DFT results

low-cristobalite SiO2 (101) facet terminated by single silanols at 4.9/nm², C atom (in C6H18HfN3; bonded to 3 H and C; one of 2 alike) of the adsorbed product of the step O-Hf(NEtMe)3* + NH3 → O-Hf(NH2)(NEtMe)2* + HNEtMe (earlier: Hf(NEtMe)4 binds at O-H and loses NEtMe as HNEtMe), coverage 0.61 per nm² by r2SCAN+rVV10 (remark: the product may have lower forms) → C–H bond length 1.09 Å, bonded C–C distance 1.53 Å, z − z(top heavy atom of the adsorbate-free surface) 1.7 Å
Mo(110), with half a layer of O in threefold hollows (2×1), C atom (in C4H10AlO; bonded to 3 H and Al) of reacted AlMe2(OiPr) (split into C4H10AlO (on Mo and O) and CH3 (on Mo)), coverage 0.89 per nm² by r2SCAN+rVV10 (remark: other products may be lower) → C–H bond length 1.09 Å, C–Al bond length 1.93 Å, z − z(top heavy atom of the adsorbate-free surface) 3.1 Å
uncovered (0001) face of ruthenium, C atom (in C5H4; bonded to H and 2 C, and to Ru of the surface; C-C 1.47 to 1.48 Å, C-surface Ru 2.10 Å; one of 2 alike) of the adsorbed product of the step C5H5* → C5H4* + H* (earlier: Cp is adsorbed alone), coverage 0.99 per nm² by r2SCAN+rVV10 (remark: the product may have lower forms) → C–H bond length 1.08 Å, z − z(top heavy atom of the adsorbate-free surface) 2.0 Å
a-Al2O3 with OH coverage of 7.2 nm⁻², C atom (bonded to H and 2 C) of intact adsorbed acetylacetone (enol), coverage 0.90 per nm² by r2SCAN+rVV10 (remark: one small patch, and a learned potential made the glass; the surface is metastable, as it has a lower form) → C–H bond length 1.08 Å, minimum C–C bond length 1.38 Å, C-C bond length (max) 1.41 Å, z − z(top heavy atom of the adsorbate-free surface) 0.8 Å